[DFT-r2SCAN] Sc4FeCo3 [I4/mmm], (100) face, 8.7 Å thick layer: mean nearest-neighbour (NN) spacing = 2.628 Å, height difference between the highest and lowest nuclei in the film = 6.825 Å, shortest interatomic contact = 2.568 Å